## (110)-oriented Ir2TiZn surface in Fm-3m
r²SCAN results
surface energy: 2.48 J/m2

## (100)-oriented Bi2NaO11Sb3 surface in Pn-3
r²SCAN results
remark: may be polar
surface energy: 1.27 J/m2

## (0001)-oriented Al6O12Te surface in P-31c
r²SCAN results
surface energy: 1.51 J/m2

## (311)-oriented FTl surface in Fm-3m
r2SCAN+rVV10 results
remark: perhaps lowered by a distortion
surface energy: 0.21 J/m2

## (100)-oriented B2Se4Zn surface in Pc
r2SCAN+rVV10 results
remark: may be polar
surface energy: 0.62 J/m2

## (10-11)-oriented Au3Rb3Zn4 surface in P-3m1
DFT-LDA results
surface energy: 0.61 J/m2

## GaSbS4 in I-4, (121) surface
r2SCAN+rVV10 results
remark: may be polar
surface energy: 0.40 J/m2

## BeSiP2 in P-4m2, (100) surface
r²SCAN results
remark: may be polar
surface energy: 1.39 J/m2

## (10-10)-oriented Al3LiSe14Y6 surface in P3
r2SCAN+rVV10 results
surface energy: 0.75 J/m2

## (001)-oriented Be4P2Se3Si3 surface in P-4m2
r²SCAN results
surface energy: 0.92 J/m2

## (112)-oriented GaGe2LiN4 surface in I-42m
r²SCAN results
surface energy: 2.22 J/m2

## KTaS2 in P63/mmc, (0001) surface
r²SCAN results
remark: may be polar
surface energy: 1.10 J/m2

## (10-11)-oriented Nb3O6Ta surface in R-3
r²SCAN results
surface energy: 1.07 J/m2

## (01-15)-oriented AgGeScSe3 surface in R3m
r²SCAN results
remark: perhaps lowered by a distortion
surface energy: 0.32 J/m2

## (010)-oriented CuGaHg2MgTe5 surface in C222_1
r2SCAN+rVV10 results
surface energy: 0.32 J/m2

## (01-12)-oriented Ga4HN4Na surface in P3m1
r²SCAN results
remark: may be polar
surface energy: 1.66 J/m2

## (112)-oriented BaPSbZn surface in P4/nmm
r2SCAN+rVV10 results
surface energy: 0.73 J/m2

## (001)-oriented Cs6MnO6Tl surface in P2_1/m
r²SCAN results
surface energy: 0.18 J/m2

## (210)-oriented AlNOZn surface in Pna2_1
r²SCAN results
surface energy: 1.57 J/m2

## (012)-oriented Fe2SSe3 surface in P2_1, no spin
r2SCAN+rVV10 results
surface energy: 1.41 J/m2

## (010)-oriented Mo3Ta surface in Immm
r²SCAN results
surface energy: 3.02 J/m2

## (001)-oriented stannite Cu2SiTe4Zn surface in I-42m
r²SCAN results
surface energy: 0.38 J/m2

## (10-12)-oriented C2NTa3 surface in P6_3/mmc
r²SCAN results
surface energy: 2.61 J/m2

## BeB2CN4 in I-42m, (102) surface
r²SCAN results
surface energy: 2.54 J/m2

## (10-2)-oriented Ga6Pt3Sr surface in P2_1/m
r²SCAN results
surface energy: 0.85 J/m2

## (310)-oriented In11N12Y surface in Cmc2_1
r2SCAN+rVV10 results
surface energy: 1.62 J/m2

## (010)-oriented Ga5P3Se3 surface in Pc
r2SCAN+rVV10 results
surface energy: 0.50 J/m2

## (001)-oriented Au3K2 surface in Immm
GGA-PBEsol results
surface energy: 0.24 J/m2

## (101)-oriented AsCsSe4Sr surface in P2_12_12_1
r2SCAN+rVV10 results
remark: perhaps lowered by a distortion
surface energy: 0.26 J/m2

## (301)-oriented AgNiO4V surface in Pnma
r2SCAN+U results
surface energy: 0.86 J/m2

## (10-1)-oriented Mg3O4V surface in P2/c
r2SCAN+U results
surface energy: 1.19 J/m2

## Rb3Zn4As4Br in Amm2, (001) surface
r²SCAN results
surface energy: 0.24 J/m2